Computed values

amorphous indium gallium zinc oxide with an atomic ratio of In:Ga:Zn = 1:1:2, O atom (of a hydroxyl; neighbours Zn at 2.03 Å (which has 4 O), Zn at 2.17 Å (3 O), In at 2.22 Å (6 O); H at 0.971 Å; 0.97 Å from the defect) at interstitial H (charge -1; as a hydroxyl; nearest metals Zn at 2.3 Å, Zn at 2.4 Å, In at 2.5 Å, Zn at 2.8 Å and Zn at 3.1 Å) by r2SCAN ΔSCF (remark: a learned potential made the glass; metals trap two of the electrons, and in HSE06 such forms are almost never as stable as charge +1; without the cell's charged background, about 0.2 eV higher per unit of positive charge) -> ΔBE(O 1s) relative to the O mean in the defect-free film 1.05 eV
Mo(110) with half a monolayer of O adsorbed at three-fold hollows in a (2×1) pattern, O atom (bonded to C, and to Mo of the surface) of intact adsorbed RuCpEt(CO)2, 0.89 nm⁻² coverage by RPBE ΔSCF on r2SCAN+rVV10 geometries (remark: not checked against measurements) -> core-level O 1s binding-energy shift (relative to O bonded to C in gaseous RuCpEt(CO)2, after adding the adsorbate-free surface's work function) -2.28 eV
am-Ga₂O₃, O atom (neighbours Ga at 1.79 Å (which has 4 O), Ga at 1.91 Å (5 O), Ga at 2.19 Å (4 O); 2.47 Å from the defect) at an O vacancy holding one H (charge -1; as H on metal; the missing O was bonded to 3 Ga; nearest metals Ga at 1.7 Å, Ga at 1.9 Å, Ga at 2.2 Å, Ga at 2.7 Å and Ga at 3.2 Å) by LAK ΔSCF on r2SCAN geometries (remark: not checked against measurements; a learned potential made the glass; metals trap two of the electrons, and in HSE06 such forms are almost never as stable as charge +1; without the cell's charged background, about 0.2 eV higher per unit of positive charge) -> ΔBE(O 1s) relative to the O mean in the defect-free film -0.94 eV
α-germanium, Oᵢ–Fᵢ complex, at the measured lattice, charge +1, atom: O with 2 Ge at 1.78 to 1.83 Å, part of the defect by PBEsol ΔSCF on r2SCAN geometries (remark: such values missed their lab check; one k-point can split like atoms by about 0.3 eV) -> O 1s core-level binding energy shift relative to interstitial O in charge state 0 0.54 eV
GeO2 on Ge(001) (model 2), O atom (bonded to 2 Ge at 1.75 Å with an angle of 132°; 3.6 Å from the defect's centre; 1.0 Å into the Ge from the interface) at a Ge dangling bond (backed by two O and one Ge) (charge -1; 1.5 Å into the amorphous GeO2 from the interface) in a stack by PBEsol ΔSCF on HSE06 geometries (remark: atoms' shifts narrowly missed their lab check; one small model of the interface; includes this model's interface dipole) -> O 1s core-level shift with respect to the mean binding energy in the interior of a-GeO₂ without the defect -1.44 eV, oxygen 1s chemical shift excluding final-state screening, referred to the average photoemission line inside the amorphous GeO₂ film without the defect -0.46 eV, final-state relaxation component of the oxygen 1s photoemission shift from the average line inside the amorphous GeO₂ before the defect is introduced -0.98 eV
monoclinic hafnium oxide (P2₁/c), Hᵢ–C_O complex, charge +1, on the O site with 3 Hf at 2.04 to 2.14 Å, atom: O with 1 C at 1.53 Å and 3 Hf at 2.15 to 2.21 Å, 1.5 Å from the defect by r2SCAN ΔSCF (remark: such values missed their lab check) -> O 1s BE shift referenced to the same crystallographic site in the pristine host 1.85 eV, O 1s core-level shift with respect to the site-averaged pristine bulk value 1.60 eV, initial-state contribution to the O 1s core-level shift relative to the same site in the perfect crystal 1.84 eV, final-state term of the O 1s CLS (referenced to the equivalent site in the defect-free bulk) 0.01 eV
IGZO (P2/m), V_Zn–Hf_In complex, Ga and Zn ordered in rows, charge -1, on the In site with 6 O at 2.17 to 2.23 Å, atom: O with 2 Ga at 1.83 Å and 1 Zn at 2.13 Å, 2.1 Å from the defect by PBEsol ΔSCF on r2SCAN geometries (remark: such values missed their lab check) -> O 1s BE shift referenced to the same crystallographic site in the pristine host -1.11 eV, O 1s core-level shift with respect to the site-averaged pristine bulk value -0.85 eV
TaN(001)/amorphous Al₂O₃/TaN(001) with an excess of 4.8 O atoms nm⁻², O atom (bonded to 3 Al at 1.81 to 1.82 Å; 3.7 Å into the amorphous Al2O3 from the electrode's outer plane) in a stack by PBEsol ΔSCF on r2SCAN geometries (remark: atoms' shifts narrowly missed their lab check; one small model of the interface; the stack has a lower, rebuilt form; the shift's zero is unsure by a few tenths of an eV) -> O 1s binding energy shift relative to the average in amorphous Al₂O₃ at 3 to 5.5 Å from the metal 0.38 eV, O 1s core-level shift in the initial-state approximation with respect to the mean line in the amorphous Al₂O₃ between 3 and 5.5 Å from the metal 0.51 eV, final-state term of ΔE_B(O 1s) relative to the mean line 3–5.5 Å from the metal in a-Al₂O₃ -0.13 eV
amorphous Al₂O₃ on single-layer MoS₂, O atom (bonded to 3 Al at 1.79 to 1.83 Å; 3.0 Å from the defect's centre; 2.3 Å into the amorphous Al2O3 from the interface) at an O dangling bond (backed by one Al) (charge +1; 0.2 Å into the amorphous Al2O3 from the interface) in a stack by HSE06 ΔSCF on HSE06+D3(BJ) geometries (remark: atoms' shifts narrowly missed their lab check; one small model of the interface; atoms move off their sites) -> O 1s core-level shift with respect to the mean binding energy in the interior of a-Al₂O₃ without the defect 1.44 eV
monoclinic zirconia (P2₁/c), V_O–N_O complex, charge +1, on the O site with 3 Zr at 2.05 to 2.16 Å and the O site with 4 Zr at 2.15 to 2.27 Å, atom: O with 4 Zr at 2.04 to 2.32 Å, 4.1 Å from the defect by PBEsol ΔSCF on r2SCAN geometries (remark: such values missed their lab check) -> O 1s BE shift referenced to the same crystallographic site in the pristine host 0.49 eV, O 1s core-level shift with respect to the site-averaged pristine bulk value 0.71 eV
all-amorphous SiO₂-on-InGaZnO₄ stack, O atom (bonded to 1 H at 1.00 Å, 1 Si at 1.68 Å and 1 Ga at 2.15 Å; bonded to the added H; 0.6 Å into the amorphous InGaZnO4 from the interface) at interstitial H (charge +1; at the interface) in a stack by r2SCAN ΔSCF on HSE06 geometries (remark: atoms' shifts narrowly missed their lab check; one small model of the interface; includes a wider rearrangement of the stack) -> ΔE_B(O 1s) relative to the same atom in the defect-free system 1.38 eV
amorphous Al₂O₃ sandwiched between two Mo(110) electrodes, O atom (bonded to 2 Al at 1.67 to 1.70 Å with an angle of 149°; 5.4 Å into the amorphous Al2O3 from the electrode's outer plane) in a stack by r2SCAN ΔSCF (remark: atoms' shifts narrowly missed their lab check; one small model of the interface; the stack has a lower, rebuilt form; the shift's zero is unsure by a few tenths of an eV) -> O 1s binding energy shift relative to the average in amorphous Al₂O₃ at 3 to 5.5 Å from the metal -0.73 eV
HZO (Pc), Hᵢ–Al_Zr complex, polar orthorhombic phase, Hf and Zr in alternate (001) planes, charge -2, atom: O with 1 Al at 2.00 Å, 2 Hf at 2.10 to 2.24 Å and 1 Zr at 2.39 Å, 2.0 Å from the defect by HSE06 ΔSCF on r2SCAN geometries (remark: such values missed their lab check) -> O 1s BE shift referenced to the same crystallographic site in the pristine host -0.58 eV, O 1s core-level shift with respect to the site-averaged pristine bulk value -0.35 eV
all-amorphous Al₂O₃-on-In₃GaZn₂O₈ stack, O atom (bonded to 2 Al at 1.75 to 1.77 Å and 1 Ga at 2.17 Å; 4.9 Å from the defect's centre; 1.8 Å into the amorphous Al2O3 from the interface) at an O vacancy (charge 0; 2.8 Å into the amorphous In3GaZn2O8 from the interface) in a stack by HSE06 ΔSCF (remark: atoms' shifts narrowly missed their lab check; one small model of the interface; includes a wider rearrangement of the stack; includes this model's interface dipole) -> O 1s core-level shift with respect to the mean binding energy in the interior of a-In₃GaZn₂O₈ without the defect 0.81 eV
amorphous indium gallium zinc oxide with an atomic ratio of In:Ga:Zn = 3:1:2, O atom (neighbours Zn at 1.97 Å (which has 4 O), In at 2.10 Å (6 O), In at 2.16 Å (5 O), In at 2.31 Å (5 O)), non-defective cell, melt-quench realization 1 by HSE06 ΔSCF on r2SCAN geometries (remark: not checked against measurements; a learned potential made the glass) -> ΔBE(O 1s) relative to the O mean in the defect-free film -0.21 eV
all-amorphous ZrO₂-on-Al₂O₃ stack, O atom (bonded to 4 Zr at 2.18 to 2.44 Å; 2.1 Å into the amorphous ZrO2 from the interface) in a stack by r2SCAN ΔSCF on HSE06 geometries (remark: atoms' shifts narrowly missed their lab check; one small model of the interface) -> ΔE_B(O 1s) referenced to the average line position inside the a-ZrO₂ layer 0.10 eV
hydroxylated α-cristobalite SiO₂(101) (single silanols, 4.9 OH/nm²), O atom (in C6H20HfN3O3Zr; bonded to Hf and Zr) of the adsorbed product of the step Hf-O-H* + Zr(NMe2)4 → Hf-O-Zr(NMe2)3* + HNMe2 (earlier: HfCl4 binds at O-H and loses Cl as HCl, then H2O replaces the grafted group's Cl with OH, releasing HCl (three times)), 0.61 nm⁻² coverage by HSE06 ΔSCF on r2SCAN+rVV10 geometries (remark: not checked against measurements; the product may have lower forms) -> O 1s XPS peak shift in binding energy, referenced to O with 2 bonded H neighbours in H₂O vapour -4.42 eV
amorphous oxide of In and Ga in the atomic ratio 3:1, O atom (neighbours Ga at 1.92 Å (which has 4 O), In at 2.15 Å (5 O), In at 2.22 Å (6 O), In at 2.23 Å (6 O); 2.71 Å from the defect) at an O vacancy holding one H (charge +1; as H on metal; the missing O was bonded to 2 In and 2 Ga; nearest metals Ga at 2.0 Å, In at 2.1 Å, Ga at 2.3 Å, In at 2.7 Å and Ga at 3.3 Å) by r2SCAN ΔSCF (remark: not checked against measurements; a learned potential made the glass; without the cell's charged background, about 0.2 eV higher per unit of positive charge) -> ΔBE(O 1s) relative to the O mean in the defect-free film 0.42 eV
all-amorphous Al₂O₃-on-InGaZn₄O₇ stack, O atom (bonded to 2 Al at 1.83 to 2.03 Å and 2 Zn at 1.96 to 2.00 Å; bonded to the added Al; 0.6 Å into the amorphous InGaZn4O7 from the interface) at Al on Zn's site with added H (charge +2; 2.2 Å into the amorphous InGaZn4O7 from the interface) in a stack by PBEsol ΔSCF on HSE06 geometries (remark: atoms' shifts narrowly missed their lab check; one small model of the interface; includes a wider rearrangement of the stack) -> O 1s core-level shift with respect to the mean binding energy in the interior of a-InGaZn₄O₇ without the defect 1.28 eV, oxygen 1s chemical shift excluding final-state screening, referred to the average photoemission line inside the amorphous InGaZn₄O₇ film without the defect 0.68 eV, final-state relaxation component of the oxygen 1s photoemission shift from the average line inside the amorphous InGaZn₄O₇ before the defect is introduced 0.60 eV
amorphous In-Ga-Zn oxide (In:Ga:Zn = 1:2:1), O atom (neighbours Ga at 1.84 Å (which has 4 O), Ga at 1.85 Å (4 O), Zn at 1.99 Å (4 O)), defect-free, quenched sample 1 by HSE06 ΔSCF on r2SCAN geometries (remark: not checked against measurements; a learned potential made the glass) -> ΔBE(O 1s) relative to the O mean in the defect-free film 0.21 eV
HfO₂/SiO₂ (IL)/Si(001), mean line of the regular O atoms inside the amorphous SiO2 on the channel's lower face in a stack by PBEsol ΔSCF on HSE06 geometries (remark: one small model of the interface; includes this model's interface dipole) -> O 1s core-level shift relative to the mean binding energy inside the amorphous SiO₂ on the channel's top face 0.03 eV
α-Al2O3 (R-3c), interstitial C, charge 0, atom: O with 1 C at 1.31 Å and 2 Al at 1.78 to 2.20 Å, 1.3 Å from the defect by r2SCAN ΔSCF (remark: such values missed their lab check) -> ΔE_B(O 1s) relative to the perfect crystal 0.59 eV, initial-state component of the oxygen 1s XPS chemical shift, referenced to the defect-free host 0.86 eV, final-state term of the O 1s CLS (referenced to the defect-free bulk) -0.27 eV
m-ZrO₂(010) with TiN(001) top and bottom electrodes and 5.5 additional O atoms per nm², O atom (bonded to 1 Ti at 1.77 Å and 1 Zr at 1.99 Å with an angle of 143°; 3.9 Å from the defect's centre; 1.8 Å into the monoclinic ZrO2(010) from the electrode's outer plane) at Al on Zr's site (3.4 Å into the monoclinic ZrO2(010) from the electrode's outer plane) in a stack by PBEsol ΔSCF on r2SCAN geometries (remark: atoms' shifts narrowly missed their lab check; one small model of the interface; includes a wider rearrangement of the stack; atoms move off their sites; the shift's zero is unsure by a few tenths of an eV) -> ΔBE(O 1s) vs. the defect-free m-ZrO₂(010) mean at 3–5.5 Å from the metal -0.88 eV, O 1s binding energy shift due to initial-state effects, taking as reference the mean line 3 to 5.5 Å from the metal in the defect-free monoclinic ZrO₂(010) film -0.38 eV, final-state relaxation contribution to the O 1s binding energy shift relative to the average for atoms 3 to 5.5 Å from the metal in pristine monoclinic ZrO₂(010) -0.50 eV
HfO₂/SiO₂ gate stack on Si₀.₇₅Ge₀.₂₅(001) biaxially strained to Si, O atom (bonded to 2 Si at 1.64 to 1.68 Å with an angle of 143°; 5.7 Å from the defect's centre; 0.1 Å into the Si0.75Ge0.25 from the Si0.75Ge0.25/SiO2 interface at the channel's upper face) at interstitial H (charge -1; 1.4 Å into the amorphous SiO2 from the Si0.75Ge0.25/SiO2 interface at the channel's upper face) in a stack by HSE06 ΔSCF (remark: atoms' shifts narrowly missed their lab check; one small model of the interface; the alloy is an ordered stand-in) -> ΔE_B(O 1s) relative to the same atom in the defect-free system -0.39 eV
bare Ru(0001), O atom (in CH3O2S; bonded to S, and to Ru of the surface; one of 2 alike) of reacted MeSO3H (split into CH3O2S (on Ru) and OH (on Ru)), coverage 0.99 per nm² by RPBE ΔSCF on r2SCAN+rVV10 geometries (remark: not checked against measurements; other products may be lower) -> core-level O 1s binding-energy shift (relative to O bonded to S in gaseous MeSO3H, after adding the adsorbate-free surface's work function) -2.59 eV
amorphous indium gallium zinc oxide with an atomic ratio of In:Ga:Zn = 1:3:2, O atom (of those within 4 Å) whose 1s level changes most at an O vacancy (charge +2) by LAK ΔSCF on r2SCAN geometries (remark: not checked against measurements; a learned potential made the glass; without the cell's charged background, about 0.2 eV higher per unit of positive charge; some sites include a lasting rearrangement of the glass) -> ΔE_B(O 1s) relative to the O average in the defect-free film (mean of the 3 sites coordinated to 1 In, 2 Ga and 1 Zn) 0.78 eV
(101̄0) surface of AlN with one NH₂ group bound to each outermost aluminum atom and one hydrogen atom to each outermost nitrogen atom, O atom (in C3H9AlNO; bonded to C and Al; accepting 2 H bonds from N) of the adsorbed product of the step N-AlMe(OiPr)* + NH3 → N-Al(NH2)(OiPr)* + CH4 (earlier: AlMe2(OiPr) monomer binds at N-H and loses Me as CH4), 1.08 nm⁻² coverage by r2SCAN ΔSCF on r2SCAN+rVV10 geometries (remark: not checked against measurements; the product may have lower forms) -> O 1s binding energy shift relative to O bonded to C and Al in gas-phase AlMe2(OiPr) -1.42 eV, initial-state part of the O 1s shift (relative to O bonded to C and Al in gaseous AlMe2(OiPr)) -0.30 eV, final-state (screening) part of the O 1s shift (relative to O bonded to C and Al in gaseous AlMe2(OiPr)) -1.12 eV
all-amorphous Al₂O₃-on-InGa₃Zn₂O₈ stack, O atom (bonded to 2 Ga at 1.91 to 1.93 Å and 1 Zn at 1.98 Å; 4.2 Å into the amorphous InGa3Zn2O8 from the interface) in a stack by HSE06 ΔSCF (remark: atoms' shifts narrowly missed their lab check; one small model of the interface) -> ΔE_B(O 1s) referenced to the average line position inside the a-InGa₃Zn₂O₈ layer 0.79 eV
amorphous In-Ga-Zn oxide (In:Ga:Zn = 2:1:1), O atom (neighbours Ga at 1.92 Å (which has 4 O), In at 2.11 Å (5 O), In at 2.25 Å (6 O), In at 2.45 Å (5 O)), defect-free, quenched sample 3 by r2SCAN ΔSCF (remark: not checked against measurements; a learned potential made the glass) -> ΔBE(O 1s) relative to the O mean in the defect-free film 0.48 eV
amorphous indium gallium zinc oxide with an atomic ratio of In:Ga:Zn = 5:1:6, O atom (neighbours Zn at 2.00 Å (which has 4 O), In at 2.10 Å (5 O), In at 2.11 Å (6 O), Zn at 2.13 Å (4 O); 2.59 Å from the defect) at an O vacancy (charge 0; the missing O was bonded to 2 In and 2 Zn; nearest metals In at 1.4 Å, Zn at 2.2 Å, Zn at 2.6 Å, Zn at 2.6 Å and In at 2.7 Å) by LAK ΔSCF on r2SCAN geometries (remark: not checked against measurements; a learned potential made the glass) -> ΔBE(O 1s) relative to the O mean in the defect-free film 0.28 eV
all-amorphous HfO₂-on-InGaZnO₄ stack, O atom (bonded to 1 Ga at 1.89 Å, 1 Zn at 1.90 Å and 2 In at 2.24 to 2.38 Å; 6.4 Å into the amorphous InGaZnO4 from the interface) in a stack by HSE06 ΔSCF (remark: atoms' shifts narrowly missed their lab check; one small model of the interface) -> ΔE_B(O 1s) referenced to the average line position inside the a-InGaZnO₄ layer 0.48 eV
amorphous Al2O3 on amorphous InGaZnO4, O atom (bonded to 1 Ga at 1.86 Å, 2 Zn at 1.95 to 2.30 Å and 1 In at 2.22 Å; 6.7 Å into the amorphous InGaZnO4 from the interface) in a stack by PBEsol ΔSCF on HSE06 geometries (remark: atoms' shifts narrowly missed their lab check; one small model of the interface) -> ΔE_B(O 1s) referenced to the average line position inside the a-InGaZnO₄ layer 0.93 eV, initial-state O 1s CLS (vs. a-InGaZnO₄ interior average) 0.92 eV, screening contribution to the O 1s binding energy shift relative to the average in the amorphous InGaZnO₄ interior 0.01 eV